An Ag-for-Ti substitution in TiCr₂ in Fd-3m (1 in every 8 substituted) was studied in r2SCAN meta-GGA, where its ΔE_sub equals 2.45 eV.

A neutral vacant C site in Si₇C₂Ge₅ in C2 (56-atom simulation cell) was studied in HSE06 hybrid DFT, where its average outward breathing displacement of the defect's nearest neighbours equals -0.091 angstrom and its max. displacement of host atoms equals 0.423 angstrom.

Within mBEEF, an In-for-Mg substitution in MgZnGaAl₂ in I4mm (1 in every 5 substituted) (remark: doubtful: it includes the strain energy of another functional's geometry) is found to have a ΔE_sub of 0.56 eV.

Within DFT (PBEsol), β-trisilicon tetranitride is found to have a calculated max. energy gap near E_F of 4.173 eV and a calculated energy gap between occupied and unoccupied states of 4.173 eV. In experiments on Si3N4 (amorphous), the band gap is 5.0 eV (stoichiometric).

Within HSE06 hybrid DFT, an As-for-Te substitution (site 10 of 10) in Ge₂Bi₂Te₅ in P1 (1 in every 20 substituted) is found to have a calculated max. energy gap near E_F of 0.543 eV and a calculated energy gap between occupied and unoccupied states of 0.000 eV.

CaMgSb in I4/mmm was studied in DFT (PBEsol), where its heat of formation equals -0.77 eV per atom.

The (001) surface of Pt5Ni7 in C2/m (16.4 Å film) was studied in DFT (PBEsol), where its vacuum work function equals 5.26 eV.

A (110) slab of AlNbO₄ (aluminium niobate) in I4₁md (9.1 Å thick layer) was studied in DFT (PBEsol), where its ionization energy equals 7.78 eV.